Simulation summary

r2SCAN on r2SCAN+rVV10 geometries predicts that an O atom (bonded to C, and to Hf of the surface; O-C 1.18 Å, O-surface Hf 2.43 Å) of intact adsorbed CoCp(CO)2 on hydroxylated monoclinic HfO2(-111), with 2.3 terminal OH and 2.3 bridging OH per nm² (coverage 0.76 per nm²) (remark: a bond of the surface opens; less sure, as electrons probably drifted into a level that the hole pulls down) has a Bader charge of O with the core hole (hole charge included) of -0.75 e and a number of electrons gained by the adsorbate on core-hole formation from Bader analysis, which overestimates the charge transfer of 0.22.
r2SCAN gives an O atom (bonded to 4 Hf at 2.12 to 2.25 Å; 4.4 Å into the monoclinic HfO2(010) from the electrode's outer plane) in a stack of monoclinic HfO2(010) between W(110) electrodes with 5.6 more O per nm² (remark: one small model of the interface) a q_Bader(O) in the ground state of -1.37 e and a screening charge (electrons gained) on the core-hole atom in bands within roughly 1 eV of EF of 0.00.
r2SCAN on r2SCAN+rVV10 geometries gives a surface O atom (bonded to 2 Al, and to Si of the adsorbate; accepting an H bond from O; 0.1 Å above the adsorbate-free surface's top heavy atom) beside the adsorbed product of the step O-H* + SiH(NMe2)3 → O-SiH(NMe2)2* + HNMe2 on hydroxylated α-Al2O3(0001), with 15.3 bridging OH per nm² (coverage 0.73 per nm²) (remark: the product may have lower forms) a ground-state q_Bader(O) of -1.64 e and a Bader charge of O with the core hole (hole charge included) of -0.94 e.
r2SCAN predicts that the N interstitial (N(i)) in α-quartz SiO2 (charge +1) has an O Bader charge (mean of 5 atoms, 3.1 Å from defect centre) of -1.60 e, a Si Bader charge (one atom, 3.3 Å from the defect center) of 3.23 e, an O Bader charge (one atom, 3.3 Å from the defect center) of -1.60 e and a Si Bader charge (one atom, 3.6 Å from the defect center) of 3.23 e.
r2SCAN predicts that the S–Sn complex (S(O)–Sn(Zn)) in B4 ZnO (charge +2) has an O Bader charge (mean of 3 atoms, 2.4 Å from defect centre) of -1.27 e, a Zn Bader charge (mean of 3 atoms, 2.9 Å from defect centre) of 1.21 e, an O Bader charge (one atom, 3.4 Å from the defect center) of -1.30 e, an O Bader charge (mean of 3 atoms, 3.6 Å from defect centre) of -1.26 e, a Zn Bader charge (mean of 3 atoms, 4.0 Å from defect centre) of 1.27 e and a Zn Bader charge (one atom, 4.5 Å from the defect center) of 1.29 e.
r2SCAN on r2SCAN+rVV10 geometries predicts that a surface O atom (bonded to H and Si, and to O of the adsorbate; donating an H bond to O; level with the adsorbate-free surface's top heavy atom) beside adsorbed atomic O on 4H-SiC(0001) surface with one OH bonded to each topmost Si atom (coverage 1.02 per nm²) (remark: an idealized termination; at best metastable, as a reacted form is lower) has a ground-state q_Bader(O) of -1.00 e.
r2SCAN on r2SCAN+rVV10 geometries predicts that an O atom (bonded to C, and to W of the surface) of intact adsorbed CO2 on bare W(110) (coverage 0.88 per nm²) (remark: at best metastable, as a reacted form is lower) has a ground-state q_Bader(O) of -1.17 e, a Bader charge of O with the core hole (hole charge included) of -0.76 e and a number of electrons gained by the adsorbate on core-hole formation from Bader analysis, which overestimates the charge transfer of 0.77.
r2SCAN gives Zr at the Ga position (Zr(Ga)) in InGaZnO4 (P2/m) (Ga and Zn ordered in rows, charge +1, atom: O with 1 Ga at 1.90 Å, 1 Zr at 2.00 Å and 2 Zn at 2.00 to 2.44 Å, 2.0 Å from the defect) an O Bader charge q (ground state) of -1.30 e and a Bader charge difference Δq of O (defective minus pristine crystal) of 0.00 e.
r2SCAN on r2SCAN+rVV10 geometries gives an O atom (in C5HF6O2; bonded to C; accepting an H bond from O) of reacted hexafluoroacetylacetone (enol) (split into C5HF6O2 (on Ga and O) and H (on O)) on bare (010) face of beta-Ga2O3 (coverage 0.73 per nm²) (remark: the surface is metastable, as it has a lower form; other products may be lower) a ground-state q_Bader(O) of -1.16 e, a Bader charge of O with the core hole (hole charge included) of -0.69 e and a number of electrons gained by the adsorbate on core-hole formation from Bader analysis, which overestimates the charge transfer of 0.30.
r2SCAN on r2SCAN+rVV10 geometries gives an O atom (in C2F3O2; bonded to C, and to Ti of the surface; one of 2 alike) of reacted CF3COOH (split into C2F3O2 (on Ti) and H (on N)) on TiN(100) (clean surface) (coverage 0.86 per nm²) (remark: other products may be lower) a ground-state q_Bader(O) of -1.24 e, a Bader charge of O with the core hole (hole charge included) of -0.77 e and a number of electrons gained by the adsorbate on core-hole formation from Bader analysis, which overestimates the charge transfer of 0.73.
r2SCAN predicts that the vacancy–H complex (Vac(La)–H(i)) in rhombohedral perovskite LaAlO3 (charge -2) has an O Bader charge (one atom, 1.6 Å from the defect center) of -1.49 e, an O Bader charge (mean of 4 atoms, 2.6 Å from defect centre) of -1.55 e, an O Bader charge (mean of 2 atoms, 2.8 Å from defect centre) of -1.55 e, an Al Bader charge (mean of 2 atoms, 2.8 Å from defect centre) of 2.51 e, an O Bader charge (mean of 4 atoms, 3.1 Å from defect centre) of -1.56 e and a La Bader charge (one atom, 3.3 Å from the defect center) of 2.15 e.
r2SCAN on r2SCAN+rVV10 geometries gives an O atom (bonded to O and 2 Mg of the surface) of adsorbed atomic O on MgO(100) (clean surface) (coverage 0.71 per nm²) (remark: less sure, as electrons probably drifted into a level that the hole pulls down) a Bader charge of O with the core hole (hole charge included) of -0.41 e and a number of electrons gained by the adsorbate on core-hole formation from Bader analysis, which overestimates the charge transfer of 0.65.